{"compound": "Fe-Ni-Ga compound Fe2NiGa", "space_group": "F-43m, #216", "method": "r2SCAN+rVV10", "ΔH_f [eV per atom]": -0.19}
{"compound": "Mn-Au-Ga compound MnAu2Ga", "space_group": "Fm-3m, #225", "system": "uniaxially strained by +2.4% along [110]", "method": "PBEsol", "remark": "without LO-TO splitting", "highest phonon wavenumber at q = 0 (without LO–TO splitting) [cm⁻¹]": 176}
{"compound": "ordered Hf0.5Ti0.5Te2", "space_group": "P2/m, #10", "system": "P = 1.5 GPa", "method": "LDA", "mean atomic volume [A^3/atom]": 25.3}
{"compound": "ordered Hf2Se0.5S0.5", "space_group": "P-6m2, #187", "method": "PBEsol", "bulk resistivity × MFP, basal plane [10⁻¹⁶ Ω m²]": 21.55, "ρλ along the c-axis [10⁻¹⁶ Ω m²]": 41.66, "Poisson's ratio (Hill)": 0.257, "polycrystalline longitudinal elastic wave velocity v_l [km s⁻¹]": 4.519, "transverse elastic wave velocity in the polycrystal [km s⁻¹]": 2.583, "Debye temperature from elastic constants [K]": 317.2}
{"compound": "hafnium cobalt copper silicide (HfCoCuSi2)", "space_group": "I-4m2, #119", "system": "using the HfRhCuSi2 cell parameters", "method": "r²SCAN", "lowest zone-center optical phonon frequency (negative if imaginary) [cm⁻¹]": 103.3}
{"compound": "V-W compound V3W2", "space_group": "I4/mmm, #139", "method": "RPA@r2SCAN", "ΔH_f [eV per atom]": -0.01}
{"compound": "Mo2PtNi", "space_group": "Pmm2", "method": "r²SCAN", "lowest zone-center optical phonon frequency (negative if imaginary) [cm⁻¹]": 108.5}
{"compound": "beryllium mercury zinc telluride (BeHg2Zn2Te5)", "space_group": "R3m, #160", "method": "r²SCAN", "ΔH_f [eV per atom]": -0.34}
{"compound": "Pd2AuAl", "space_group": "P4/mmm", "method": "HSE06", "incompressibility [GPa]": 158}
{"compound": "lead tantalum oxide (Pb3Ta2O8)", "space_group": "R-3m, #166", "method": "PBEsol", "remark": "doubtful: the cell is unstable against strain in DFT", "C11 [GPa]": 86.13, "C12 [GPa]": 62.52, "C13 [GPa]": 78.87, "C33 [GPa]": 211.5, "C44 [GPa]": -14.16}
{"compound": "Mg2CdSTe2", "space_group": "C222, #21", "method": "HSE06", "conduction-band effective mass [mₑ]": 0.16}
{"compound": "TiCs2Br4Cl2", "space_group": "I4/mmm, #139", "method": "r2SCAN+D3(BJ)-ATM", "average high-frequency dielectric constant": 3.488, "mean long-wavelength refractive index": 1.868}